Simulation summary

O at a subsurface interstitial site of Si-terminated CoSi₂(111), O areal density 2.0 nm⁻², energetically preferred site between 2.58 and 5.16 Å deep | rev-vdW-DF2 (remark: this method missed its lab check on pure metals; the thin clean slab is slightly more stable with its upper planes slid) | E_abs (O reference: H₂O(g) − H₂(g), exothermic if < 0): 1.06 eV | ΔE relative to on-surface O: 1.20 eV
O absorbed interstitially just under the Si-terminated (112) surface of MoSi₂ (tetragonal), O areal density 1.2 nm⁻², energetically preferred site between 2.15 and 4.3 Å deep | RPBE on rescaled rev-vdW-DF2 geometries (remark: the same calculation in rev-vdW-DF2 missed its lab check on pure metals) | E_abs (O reference: H₂O(g) − H₂(g), exothermic if < 0): 3.11 eV | ΔE relative to on-surface O: 3.68 eV
interstitial O in the subsurface of Al-terminated θ-CuAl₂(001), 1.4 O nm⁻², minimum-energy subsurface site no deeper than 2.15 Å | BEEF-vdW on rescaled rev-vdW-DF2 geometries (remark: the same calculation in rev-vdW-DF2 missed its lab check on pure metals) | E_abs (O reference: H₂O(g) − H₂(g), exothermic if < 0): -1.14 eV | ΔE relative to on-surface O: 0.88 eV
Al/Ni-terminated NiAl(110) with F in a subsurface interstitial position, F areal density 1.4 nm⁻², energetically preferred site between 2.15 and 4.3 Å deep | BEEF-vdW on rescaled rev-vdW-DF2 geometries (remark: the same calculation in rev-vdW-DF2 missed its lab check on pure metals) | F absorption energy relative to gas-phase HF − ½ H₂ (negative = exothermic): 2.55 eV
interstitial N in the subsurface of Si-terminated C54-TiSi₂(111), axes a < b < c, 1.5 N atoms/nm², most stable site up to 2.15 Å deep | r2SCAN+rVV10 on rescaled rev-vdW-DF2 geometries (remark: the same calculation in rev-vdW-DF2 missed its lab check on pure metals; the clean surface is partly reconstructed) | N absorption energy E_abs referenced to gas-phase NH₃ − 3/2 H₂ (negative values are exothermic): 0.49 eV | ΔE relative to on-surface N: 0.83 eV
Pd(111) with subsurface interstitial O, 1.7 O nm⁻², minimum-energy subsurface site no deeper than 2.15 Å | rev-vdW-DF2 (remark: this method missed its lab check on pure metals) | E_abs (O reference: H₂O(g) − H₂(g), exothermic if < 0): 2.90 eV | ΔE relative to on-surface O: 2.00 eV
C absorbed interstitially just under the Si-terminated (112) surface of WSi₂ (tetragonal), 1.2 C nm⁻², minimum-energy subsurface site no deeper than 2.15 Å | RPBE on rescaled rev-vdW-DF2 geometries (remark: the same calculation in rev-vdW-DF2 missed its lab check on pure metals) | energy of absorption of carbon with respect to gaseous CH₄ minus 2 H₂ (negative when exothermic): 3.32 eV | ΔE relative to on-surface C: 0.88 eV
subsurface interstitial H under the W(110) surface, 1.8 H atoms/nm², most stable site up to 2.15 Å deep | BEEF-vdW on rescaled rev-vdW-DF2 geometries (remark: the same calculation in rev-vdW-DF2 missed its lab check on pure metals) | energy change per hydrogen atom absorbed from H₂ gas (negative if energy is released): 1.17 eV | ΔE relative to on-surface H: 1.77 eV
Al/Sc-terminated Al₃Sc(111) with C in a subsurface interstitial position, 1.1 C nm⁻², minimum-energy subsurface site no deeper than 2.15 Å | BEEF-vdW on rescaled rev-vdW-DF2 geometries (remark: the same calculation in rev-vdW-DF2 missed its lab check on pure metals) | energy of absorption of carbon with respect to gaseous CH₄ minus 2 H₂ (negative when exothermic): 1.59 eV | ΔE relative to on-surface C: -0.35 eV
Cu(110) with subsurface interstitial O, 1.8 O nm⁻², minimum-energy subsurface site no deeper than 2.15 Å | BEEF-vdW on rescaled rev-vdW-DF2 geometries (remark: the same calculation in rev-vdW-DF2 missed its lab check on pure metals) | E_abs (O reference: H₂O(g) − H₂(g), exothermic if < 0): 2.18 eV | ΔE relative to on-surface O: 1.41 eV
O at a subsurface interstitial site of Si-terminated IrSi(011), axes b < a < c, 1.3 O atoms/nm², most stable site up to 2.15 Å deep | RPBE on rescaled rev-vdW-DF2 geometries (remark: the same calculation in rev-vdW-DF2 missed its lab check on pure metals) | E_abs (O reference: H₂O(g) − H₂(g), exothermic if < 0): 2.37 eV | ΔE relative to on-surface O: 1.99 eV
subsurface interstitial H under the Si-terminated MnP-type RhSi(011) surface, axes b < a < c, 1.3 H atoms/nm², most stable site up to 2.15 Å deep | r2SCAN+rVV10 on rescaled rev-vdW-DF2 geometries (remark: the same calculation in rev-vdW-DF2 missed its lab check on pure metals) | energy change per hydrogen atom absorbed from H₂ gas (negative if energy is released): 0.56 eV | ΔE relative to on-surface H: 0.89 eV
subsurface interstitial N under the Ru(10-10) surface, 1.4 N atoms/nm², most stable site 2.15 to 4.3 Å deep | BEEF-vdW on rescaled rev-vdW-DF2 geometries (remark: the same calculation in rev-vdW-DF2 missed its lab check on pure metals) | N absorption energy E_abs referenced to gas-phase NH₃ − 3/2 H₂ (negative values are exothermic): 2.83 eV | ΔE relative to on-surface N: 2.54 eV
O at a subsurface interstitial site of Al-terminated Al₃Ti(110), O areal density 1.4 nm⁻², energetically preferred site between 2.15 and 5 Å deep | r2SCAN+rVV10 on rescaled rev-vdW-DF2 geometries (remark: the same calculation in rev-vdW-DF2 missed its lab check on pure metals) | E_abs (O reference: H₂O(g) − H₂(g), exothermic if < 0): -0.27 eV | ΔE relative to on-surface O: 1.78 eV
C at a subsurface interstitial site of Si-terminated TaSi₂(101̄2), 1.0 C nm⁻², minimum-energy subsurface site no deeper than 2.15 Å | BEEF-vdW on rescaled rev-vdW-DF2 geometries (remark: the same calculation in rev-vdW-DF2 missed its lab check on pure metals) | energy of absorption of carbon with respect to gaseous CH₄ minus 2 H₂ (negative when exothermic): 2.42 eV | ΔE relative to on-surface C: 0.46 eV
subsurface interstitial O under the Si-terminated NbSi2(10-12) surface, 1.0 O atoms/nm², most stable site up to 2.15 Å deep | rev-vdW-DF2 (remark: this method missed its lab check on pure metals) | E_abs (O reference: H₂O(g) − H₂(g), exothermic if < 0): 0.51 eV | ΔE relative to on-surface O: 2.06 eV